## gas-phase reaction Al(N(CH3)2)3 + NH2 → Al(CH3NCH2)(N(CH3)2)2 + NH3
PBE0-D3(BJ)//ωB97X-D3(BJ) results
ΔH_r(T = 298 K): -70.6 kJ/mol

## β-trisilicon tetranitride, (Mg(Si) + Ti(Si)) complex, charge -1, spin 1/2, about C1 symmetry, nucleus: Si with 4 N at 1.72 to 1.74 Å, 1.74 Å from the atom with the most spin, the lower in isotropic coupling's size of 2 such
r²SCAN on HSE06 geometries results
remark: the isotropic part lacks core polarization
²⁹Si isotropic hyperfine coupling constant: 27.3 MHz
A_dip(²⁹Si) (A∥ = A_iso + 2A_dip): 0.41 MHz

## gaseous Mo(NMe2)2, name: bis(dimethylamido)molybdenum
G0W0@ωB97X-D3(BJ)//ωB97X-D3(BJ) results
remark: not checked against measurements
binding energy of the occupied level numbered 7 from the HOMO, degenerate sets counted once: 8.7 eV
binding energy of the occupied level numbered 8 from the HOMO, degenerate sets counted once: 8.8 eV
binding energy of the occupied level numbered 9 from the HOMO, degenerate sets counted once: 10.6 eV
binding energy of the occupied level numbered 10 from the HOMO, degenerate sets counted once: 10.9 eV
binding energy of the occupied level numbered 11 from the HOMO, degenerate sets counted once: 11.8 eV
binding energy of the occupied level numbered 12 from the HOMO, degenerate sets counted once: 12.1 eV

## Si interstitial near the SiO2/Si3N4 interface, 2.4 Å into the amorphous Si3N4 from interface 1, bonded to 2 N + 1 O + 1 Si at charge +2, bonded to 2 N + 1 Si at charge -2, Fermi level at the VBM of amorphous Si3N4, against Si
r²SCAN results
remark: one site in one model; not checked against measurements
formation energy, charge state +2: 0.50 eV

## bare MgO(100) surface, surface Mg atom (bonded to 4 O, and to 2 F of the adsorbate; level with the adsorbate-free surface's top heavy atom) beside the adsorbed product of the step WF6 → WF5* + F*, coverage 0.71 per nm²
HSE06 ΔSCF on r²SCAN+rVV10 geometries results
remark: its lab check passed, but had no case like this; the product may have lower forms
ΔE_B(Mg 2p3/2) relative to the substrate line: 0.71 eV

## F replacing O at the 180° (21-30) DW in wurtzite-phase ZnO, an IDB* with a kink every 2½ cells, whose step moves those kinks, charge +1, one defect per 89 Å² of wall
r²SCAN on r²SCAN+rVV10 geometries results
remark: not checked against measurements; uncorrected for its images' field, which can attract the wall
energy of attraction between the defect and the domain wall (negative if they repel): 0.149 eV
energy difference between the two domains (absolute value): 0.001 eV

## gaseous InH2(hmds), name: (bis(trimethylsilyl)amido)dihydridoindium
G0W0@ωB97X-D3(BJ)//ωB97X-D3(BJ) results
remark: not checked against measurements
binding energy of the occupied level numbered 2 from the HOMO, degenerate sets counted once: 9.9 eV
binding energy of the occupied level numbered 3 from the HOMO, degenerate sets counted once: 10.7 eV
binding energy of the occupied level numbered 4 from the HOMO, degenerate sets counted once: 11.4 eV
binding energy of the occupied level numbered 5 from the HOMO, degenerate sets counted once: 11.7 eV
binding energy of the occupied level numbered 6 from the HOMO, degenerate sets counted once: 11.7 eV
binding energy of the occupied level numbered 7 from the HOMO, degenerate sets counted once: 13.5 eV

## a-InZnO (In:Zn = 1:5), O atom (bonded to 1 In and 3 Zn; 3.58 Å from the defect) at interstitial H (charge +1; as a hydroxyl; nearest metals Zn at 2.2 Å, Zn at 2.3 Å, Zn at 2.4 Å, Zn at 2.5 Å and Zn at 2.6 Å)
LAK on r²SCAN geometries results
remark: such values missed their lab check; a learned potential made the glass
C_Q(¹⁷O): -2.80 MHz

## amorphous Al2O3 with 7.2 F per nm², ligand transfer F* + Zn(CH3)2 → CH3* + ZnF(CH3), which hands CH3 to a top Al atom (originally bonded to 2 O and 2 F), 1.11 nm² cell
HSE06-D3(BJ)//r²SCAN+rVV10 results
remark: not checked against measurements; one patch of a glass that a learned potential made; the surface is metastable, as it has a lower form
ΔE_ads before reaction (negative if bound): -0.63 eV
ΔE (separated reactants → separated products): 0.67 eV
energy change from the separated reactants to the products as adsorbed, desorption not included: -1.05 eV
energy of the desorbed gaseous product relative to its adsorbed state: 1.73 eV

## As dangling bond (back-bonded to two Ga and one In) near the Al2O3/In0.5Ga0.5As(110) interface, 1.0 Å into the In0.5Ga0.5As from interface 1, the upper (110) face of In0.5Ga0.5As against Al2O3, total charge 0, reaction: As• + H2O → As-OH + H
r²SCAN results
remark: one path at one site in one model; the released atom ends up bonded, not free; an end point may not be fully relaxed; more than one step, with one saddle converged; the path dips below its start; not checked against measurements
forward energy barrier: 1.34 eV

## intact Zn–O bond near the amorphous Al2O3/amorphous In3GaZn2O8 interface, 0.6 Å into the amorphous In3GaZn2O8 from interface 2, total charge 0, reaction: Zn-O + H2 → Zn-H + H-O
HSE results
remark: one path at one site in one model; may include a change elsewhere in the stack; the top is that of the reactants' approach, before the bond breaks; not checked against measurements
saddle-point energy relative to the neutral site and H2 at infinite separation: 1.87 eV

## Ge(111), with one H on each top Ge atom, etch step (*Ge)SiF3 + HF(g) + H2O(g) → *GeH + H2O(g) + SiF4(g) (HF breaking the last Si-Ge back bond, with H2O as the proton's relay), 1.25 nm² cell
r²SCAN+rVV10 results
remark: its k-points omit Γ, so the gap may be too wide
E_HOMO − E_vac of the slab before reaction: -5.08 eV
slab conduction band minimum (CBM) including surface states, relative to vacuum, before reaction: -3.59 eV